Simulation summary

## ClO₂U in #63
PBEsol results
volume: 19.9 Å³/atom